According to DFT-r2SCAN, RhZn3Ga (P213) has a unscreened plasma energy of free electrons of 4.18 eV, a lowest plasmon of 15.24 eV, a sunlight absorbed by an opaque piece of 41 %, a daylight through a 10 nm film of 19 % and a mean interband ε2 from 800 to 2500 nm of 32.